First-principles data

tetragonal Y₆Al₃O₂ (I4/mmm); r2SCAN+rVV10; formation energy from the elements: -1.35 eV atom⁻¹